formula	space group	system	method	remark	log10 of the iodine solubility (atoms per host atom) at 100 °C	log10 of the iodine solubility (atoms per host atom) at 400 °C	log10 of the iodine solubility (atoms per host atom) at 800 °C
titanium disilicide	No. 70	I interstitial defect, I pushes one Si aside and takes its lattice position, I2 atmosphere at 1 bar, barring compound formation	r2SCAN+rVV10 on rescaled r2SCAN geometries	not checked against measurements; the small cell strains the interstitial, raising its energy	-68.0	-40.0	-27.0
molybdenum	No. 229	I interstitial defect, in equilibrium with I2 at 1 bar, compound phases excluded	r2SCAN+rVV10 on rescaled r2SCAN geometries	not checked against measurements; the small cell strains the interstitial, raising its energy	-152.3	-86.3	-55.7